Calculated properties

Within DFT-r2SCAN, Ca8PdZn2 intermetallic (C2/m) is found to have a magnetic moment of 0.04 μB per atom.

Within DFT-r2SCAN, Ba5Au2In (I4/mcm) is found to have a field gradient Vzz (In) of -1.53 ×10²¹ V/m², a field gradient's asymmetry (In) of 0.00, a quadrupole coupling size (In) of 28.5 MHz and a highest NQR line (In) of 4.75 MHz.

Within r2SCAN+rVV10, AsTeS3 (P21/c) is found to have a density of 3.75 g/cm³.

the hafnium copper indium carbide Hf4CuInC2 (P-6m2) was studied in DFT-r2SCAN, where its volume equals 16.5 Å³ per atom.

Within DFT-r2SCAN, Y3SiN (Cmcm) is found to have a formation energy of -1.12 eV per atom.

Within DFT-r2SCAN, Sr8Pt2Au (C2/m) is found to have a states at the Fermi level of 0.63 per eV per atom.

Within DFT-r2SCAN, CaV2Ir2 intermetallic (I4/mmm) is found to have a wavelength (dip in reflectance) of 440 nm and a reflectance (dip in reflectance) of 38 %.

SbBrO2F6 (P2/c) was studied in r2SCAN+rVV10 shifted to the HSE06 gap, where its refractive index at long wavelengths equals 1.66, its electronic permittivity equals 2.77, its refractive index at 589 nm equals 1.71, its birefringence at long wavelengths equals 0.252, its birefringence at 589 nm equals 0.298 and its Abbe number equals 19.

half-Heusler lanthanum platinum bismuthide was studied in r2SCAN+rVV10, where its shear modulus equals 36.8 GPa, its Young's modulus equals 97.1 GPa, its Poisson ratio equals 0.32, its density equals 11 g/cm³, its hydrostatic bulk modulus equals 89.2 GPa and its universal anisotropy index equals 0.34.

AuZnBi (R-3m) was studied in r2SCAN+rVV10, where its permittivity at 633 nm (ε1) equals -14 and its permittivity at 633 nm (ε2) equals 18.

Within DFT-r2SCAN, NiRhCu2 (C2/m) is found to have a mean Bader basin volume (Ni) of 10.9 Å³, a mean Bader basin volume (Rh) of 14.8 Å³ and a mean Bader basin volume (Cu) of 10.9 Å³.

the barium silver zinc silicide Ba2AgZn4Si3 (P-4m2) was studied in DFT-r2SCAN, where its bulk modulus equals 64 GPa.

L11 CoPt was studied in DFT-r2SCAN, where its mean interband ε2 from 800 to 2500 nm equals 40.

TlBaAsS4 (P21/m) was studied in DFT-HSE06, where its calculated band gap equals 2.54 eV.

AgAu5Sn6 (C2/m) was studied in DFT-r2SCAN, where its states at the Fermi level per eV per atom of its element (Ag 4d) equals 0.054, its states at the Fermi level per eV per atom of its element (Au 5d) equals 0.083, its states at the Fermi level per eV per atom of its element (Sn 5s) equals 0.074 and its states at the Fermi level per eV per atom of its element (Sn 5p) equals 0.50.

the strontium tin vanadium oxide SrSnVO5 (C2/c) was studied in r2SCAN+U, where its electrons per atom (filled shells, O 2p) equals 5.0 and its band centre from the valence band top (filled shells, O 2p) equals -4.19 eV.